Calculated properties

Within DFT (LDA), a neutral interstitial F atom (F_i) in alpha-LiAlO2 (28 atoms per supercell) is found to have a net spin moment of the cell of 1 μB and a largest spin moment on one atom of 0.414 μB.
Within PET-OMAD-S (machine-learned potential), a neutral missing Tl atom (VTl) in antiperovskite Ti3TlC (35-atom cell, chemical potentials of the pure elements) is found to have a formation energy of 2.84 eV.
An Al-for-Si substitution (AlSi) in WSi2 (Immm) (-0.5% (100) epitaxial strain, dopant fraction 1/18) was studied in DFT-PBEsol, where its substitution energy equals 0.31 eV.
Measurements on SiC (phase not stated) find a mean surface energy of 2.8 J/m² (ceramic). The (001) surface of rock-salt SiC (Fm-3m) (16.2 Å film) was studied in PBE+D3 (remark: doubtful: it includes the strain energy of another functional's geometry), where its surface energy equals 1.79 J/m2.
Within DFT (LDA), a 2D sheet of GaTaTe4 (P2/m) (1L nanosheet) (remark: doubtful: it includes the strain energy of another functional's geometry) is found to have a formation energy of -0.06 eV/atom.
ScTaN2O (Cmmm) was studied in revPBE (remark: doubtful), where its hole mass (harmonic mean over directions) equals 0.674 m_e.
Within DFT-PBEsol, the (001) facet of AgCuSn (I4/mmm) (13.3 Å thick) is found to have a mean distance to the nearest neighbour of 2.689 Å, a distance between the film's outermost nuclei of 11.20 Å and a shortest distance between two atoms of 2.585 Å.
In experiments on Pd (Fm-3m), the work function is 5 eV (polycrystal, preferred literature value). The (0001) facet of hcp Pd (9.1 Å thick) was studied in DFT-PBEsol, where its work function equals 5.39 eV.
WMo2S6 (Cm) was studied in PBE+D3(BJ), where its mean spacing of the layers equals 6.000 Å.
Within DFT-PBEsol, the (100) facet of Ta2W (Fmmm) (6.4 Å thick) is found to have a surface energy of 3.57 J/m2.
Within DFT-r2SCAN, ZrNb2 (P-6m2) is found to have a volume of 19.6 Å³/atom.
Ga3AlN4 (C2/m) was studied in r2SCAN+D4, where its volume equals 9.0 Å³/atom.
Within DFT-r2SCAN, the (11-20) facet of PbCdSeTe (R3m) (8.5 Å thick) is found to have an electron affinity of 3.75 eV.
The (110) surface of ZnCdO2 (P4/mmm) (6.8 Å film) was studied in DFT-r2SCAN, where its electron affinity equals 4.39 eV.
BaFe2Al9 (P6/mmm) was studied in AM05, where its density of states within about 0.4 eV of the Fermi level equals 0.594 states/eV per atom.
CoNiPd2Si8 (Pmmm) was studied in DFT-PBEsol, where its density of states within about 0.4 eV of the Fermi level equals 0.275 states/eV per atom and its energy of mixing from CoNi3Si8 and CoPd3Si8 in the Pmmm structure equals 10.24 meV/atom.
A neutral H interstitial in Mg2TiSnO6 (R3) (40-atom cell) was studied in DFT (LDA) (remark: doubtful), where its net spin moment of the cell equals 0.000 μB and its largest spin moment on one atom equals 0.000 μB.
Within PBE+D3(BJ), a 2D sheet of SnPt2SSe5 (Cm) (2 layers thick) (remark: doubtful) is found to have an ionization energy of 5.47 eV.
The (100) surface of Pb4TeSSe2 (I4/mmm) (6.2 Å film) was studied in PET-OMat-S (machine-learned potential), where its surface energy equals 0.08 J/m2.
A 2D sheet of MoTe2 was studied in DFT-PBEsol, where its work function equals 4.51 eV.
When Co2MnSi (Fm-3m) is measured, the ordered moment is 3.6 μB (L21, for Mn). Heusler Co2MnSi was studied in DFT-PBE, where its mean Fermi velocity equals 5.373 10⁵ m/s and its largest spin moment on one atom equals 2.825 μB.
Sn2GeSe6 (P-31m) was studied in DFT-r2SCAN, where its mean electron effective mass equals 0.28 m_e.
The (001) surface of B20 NiSi (P213) (8.9 Å film) was studied in DFT-PBE, where its density of states within about 0.2 eV of the Fermi level equals 0.311 states/eV per atom.
Within DFT (LDA), the (110) surface of TiTaSi4 (F222) (4.1 Å film) is found to have a mean distance to the nearest neighbour of 2.490 Å, a distance between the film's outermost nuclei of 2.300 Å and a shortest distance between two atoms of 2.459 Å.